RaTi6O13 in P-1 by r2SCANh => calculated Eg^dir 4.05 eV, calculated Eg (with SOC) 3.99 eV, density 5.17 g/cc, E_compound − E_competing phases 0 meV/atom
triclinic AuCl₂ (gold(I,III) chloride) in No. 2 by HSE06 => calculated Eg^dir 1.82 eV